First-principles data

Formula, Symmetry, Functional, Result
MnPd4Au3, "I4/mmm, no. 139", r2SCAN, states at the Fermi level per eV per atom of its element (Mn 3d) 0.13; states at the Fermi level per eV per atom of its element (Pd 4d) 0.39; states at the Fermi level per eV per atom of its element (Au 5d) 0.11
Hf4MnBi2, "I4/mcm, no. 140", r2SCAN, states at the Fermi level per eV per atom of its element (Hf 5d) 0.64; states at the Fermi level per eV per atom of its element (Mn 3d) 0.45; states at the Fermi level per eV per atom of its element (Bi 6s) 0.007; states at the Fermi level per eV per atom of its element (Bi 6p) 0.064
LaRh2Bi3, "Pmc2_1, no. 26", r2SCAN, states at the Fermi level per eV per atom of its element (La 5d) 0.60; states at the Fermi level per eV per atom of its element (La 4f) 0.065; states at the Fermi level per eV per atom of its element (Rh 4d) 0.50; states at the Fermi level per eV per atom of its element (Bi 6s) 0.041; states at the Fermi level per eV per atom of its element (Bi 6p) 0.57
V3MnAl2, "P4mm, no. 99", r2SCAN, states at the Fermi level per eV per atom of its element (V 3d) 0.59; states at the Fermi level per eV per atom of its element (Mn 3d) 0.13; states at the Fermi level per eV per atom of its element (Al 3p) 0.091
NbPt6Ag, "P4/mmm, no. 123", r2SCAN, states at the Fermi level per eV per atom of its element (Nb 4d) 0.45; states at the Fermi level per eV per atom of its element (Pt 5d) 0.81; states at the Fermi level per eV per atom of its element (Ag 4d) 0.19
ZrNiRh2, P4/mmm, r2SCAN, states at the Fermi level per eV per atom of its element (Zr 4d) 0.42; states at the Fermi level per eV per atom of its element (Ni 3d) 0.62; states at the Fermi level per eV per atom of its element (Rh 4d) 0.63
Tl2MnI2Br4, "C2/m, no. 12", r2SCAN+U+rVV10, states at the Fermi level per eV per atom of its element (Tl 6s) 0.001; states at the Fermi level per eV per atom of its element (Tl 6p) 0.001; states at the Fermi level per eV per atom of its element (Mn 3d) 0.004; states at the Fermi level per eV per atom of its element (I 5p) 0.080; states at the Fermi level per eV per atom of its element (Br 4p) 0.014
Y2InPb3, Cmmm, r2SCAN, states at the Fermi level per eV per atom of its element (Y 4d) 0.53; states at the Fermi level per eV per atom of its element (In 5s) 0.053; states at the Fermi level per eV per atom of its element (In 5p) 0.39; states at the Fermi level per eV per atom of its element (Pb 6s) 0.046; states at the Fermi level per eV per atom of its element (Pb 6p) 0.31
β-pyrochlore RbOs2O6, -, r2SCAN, states at the Fermi level per eV per atom of its element (Os 5d) 0.58; states at the Fermi level per eV per atom of its element (O 2p) 0.18
SrIn2GeSi, P3m1, r2SCAN, states at the Fermi level per eV per atom of its element (Sr 4d) 0.036; states at the Fermi level per eV per atom of its element (In 5s) 0.027; states at the Fermi level per eV per atom of its element (In 5p) 0.025; states at the Fermi level per eV per atom of its element (Ge 4s) 0.007; states at the Fermi level per eV per atom of its element (Ge 4p) 0.12; states at the Fermi level per eV per atom of its element (Si 3p) 0.10
Zr2Rh2Al, Immm, r2SCAN, states at the Fermi level per eV per atom of its element (Zr 4d) 1.15; states at the Fermi level per eV per atom of its element (Rh 4d) 0.33; states at the Fermi level per eV per atom of its element (Al 3p) 0.46
Y2MnSn2, "C2/m, no. 12", r2SCAN, states at the Fermi level per eV per atom of its element (Y 4d) 0.46; states at the Fermi level per eV per atom of its element (Mn 3d) 0.20; states at the Fermi level per eV per atom of its element (Sn 5s) 0.010; states at the Fermi level per eV per atom of its element (Sn 5p) 0.13
Mg6In5Ga, "C2/m, no. 12", r2SCAN, states at the Fermi level per eV per atom of its element (In 5s) 0.10; states at the Fermi level per eV per atom of its element (In 5p) 0.44; states at the Fermi level per eV per atom of its element (Ga 4s) 0.095; states at the Fermi level per eV per atom of its element (Ga 4p) 0.48
Sr2NiRh3, "R-3m, no. 166", r2SCAN, states at the Fermi level per eV per atom of its element (Sr 4d) 0.14; states at the Fermi level per eV per atom of its element (Ni 3d) 0.66; states at the Fermi level per eV per atom of its element (Rh 4d) 1.26
ThNiPH, "P4/nmm, no. 129", r2SCAN, states at the Fermi level per eV per atom of its element (Th 6d) 0.062; states at the Fermi level per eV per atom of its element (Th 5f) 0.096; states at the Fermi level per eV per atom of its element (Ni 3d) 0.11; states at the Fermi level per eV per atom of its element (P 3p) 0.089; states at the Fermi level per eV per atom of its element (H 1s) 0.001
Co3Te2Se2, "C2/m, no. 12", r2SCAN, states at the Fermi level per eV per atom of its element (Co 3d) 0.44; states at the Fermi level per eV per atom of its element (Te 5s) 0.011; states at the Fermi level per eV per atom of its element (Te 5p) 0.22; states at the Fermi level per eV per atom of its element (Se 4p) 0.21